With LDA, we obtain for InGa₂BP₄ (Pm) (remark: doubtful: it includes the strain energy of another functional's geometry) an E_mix (ref. Ga₃BP₄ and In₃BP₄, both Pmm2) of 17.64 meV atom⁻¹.
Calculations on In₂GaBP₄ (Pmm2) with LDA (remark: doubtful: it includes the strain energy of another functional's geometry) yield an E_mix (ref. Ga₃BP₄ and In₃BP₄, both Pmm2) of 27.11 meV atom⁻¹.